Computed values

DFT (r2SCAN) run on MgTiPdAu [F-43m] finished: 3d-projected electron count per Ti site in the occupied bands = 2.9, Ti 3d-band center vs. EF (occupied states) = -2.01 eV, 4d-projected electron count per Pd site in the occupied bands = 9.4, Pd 4d-band center vs. EF (occupied states) = -3.40 eV, 5d-projected electron count per Au site in the occupied bands = 9.6, Au 5d-band center vs. EF (occupied states) = -5.48 eV
DFT (r2SCAN) run on ZrFe4P2 [P42/mnm] finished: ε2 at 0.5 eV excluding the intraband (Drude) term = 75, ε2 at 0.75 eV excluding the intraband (Drude) term = 45, ε2 at 1 eV excluding the intraband (Drude) term = 38, ε2 at 1.25 eV excluding the intraband (Drude) term = 29, ε2 at 1.5 eV excluding the intraband (Drude) term = 24, ε2 at 2 eV excluding the intraband (Drude) term = 18
r2SCAN+rVV10 run on C8H6Br2Cl2CuN4 [P21/c] finished: Br quadrupolar coupling constant CQ (absolute value) = 195 MHz, max. NQR freq. (Br) = 99.8 MHz, zz component of the Cl electric-field-gradient tensor in its principal axis system = 35.2 ×10²¹ V/m², asymmetry parameter of the electric field gradient at Cl = 0.16, Cl quadrupolar coupling constant CQ (absolute value) = 69.4 MHz, max. NQR freq. (Cl) = 34.9 MHz
DFT (r2SCAN) run on CaSc2In3 [P4/mmm] finished: resistivity × MFP, worst axis = 37.4 ×10⁻¹⁶ Ω m²
r2SCAN+U run on MgCd2NpO6 [P21/c] finished: theoretical band gap = 2.60 eV
DFT (r2SCAN) run on Zr2Cu3Ga4 [Cmce] finished: electronic density of states at the Fermi level N(EF) = 0.32 per eV per atom
DFT (r2SCAN) run on TaRu2Pt [P4/mmm] (remark: metallic, and in good metals electrons carry most of the heat) finished: K/G = 1.73, P-wave velocity VP = 5.74 km/s, transverse sound velocity = 3.28 km/s, mean sound velocity vm = 3.64 km/s, Debye temperature TD = 442 K, κL,min = 1.1 W m-1 K-1
r2SCAN+rVV10 run on Ba2AtBrF2 [P4mm] finished: energy above the ground-state hull = 14 meV per atom, mass density = 5.93 g/cm3, SOC-corrected formation energy = -3.231 eV/atom